Vanadium (V, which isn't a vacancy) on Sr's site in cubic SrTiO3 (Pm-3m) was studied in DD-RSH-CAM, where its nearest-neighbour V–O distance, charge state 0 equals 2.04 Å, its displacement of V from the lattice site in charge state 0 equals 0.88 Å, its nearest-neighbour V–O distance, charge state -1 equals 2.04 Å and its displacement of V from the lattice site in charge state -1 equals 0.89 Å.

Within r2SCAN, vanadium incorporated on the titanium sublattice in tetragonal O3PbTi (P4mm) is found to have a nearest-neighbour V–O distance, charge state 0 of 1.68 Å and a displacement of V from the lattice site in charge state 0 of 0.03 Å.